gaseous In(NH2)(NHtBu)2⁻, doublet, anion of: amidobis(tert-butylamido)indium by ωB97X-D3(BJ) → Hirshfeld charge on the In atom 0.23 e, Hirshfeld charge on the amido ligand -0.34 e, least positive Hirshfeld charge on one tert-butylamido ligand -0.46 e, most positive Hirshfeld charge on one tert-butylamido ligand -0.43 e, Hirshfeld spin population on the In atom 0.67, Hirshfeld spin population on the amido ligand 0.10